Simulation summary

We ran GGA-PBEsol on monoclinic Cd₂SSe [Pm] (uniaxial [100] strain of -0.5%) and found that its lattice constant a is 7.269 Å, its lattice constant b is 4.227 Å, its lattice constant c is 13.77 Å, its density is 5.273 g/cm³, its mean distance to the nearest neighbour is 2.552 Å and its shortest distance from Cd to its first shell of neighbours is 2.520 Å.
When orthorhombic ZrTa₃Si₂ [Pmc2₁] (+1.5% (001) biaxial strain) is calculated with GGA-PBE, the lattice constant a is 5.226 Å, the lattice constant b is 6.377 Å, the lattice constant c is 6.212 Å, the density is 11.07 g/cm³, the mean distance to the nearest neighbour is 2.642 Å and the shortest distance from Zr to its first shell of neighbours is 2.736 Å.
When Ti4Si3Ge [Pmmm] (-1% biaxial strain in the (010) plane) is calculated with GGA-PBEsol, the volume is 14.4 Å³/atom.
When ZrTaTi2Si4 [Pmmm] is calculated with GGA-PBEsol, the density of states within about 0.2 eV of the Fermi level is 0.533 states/eV per atom.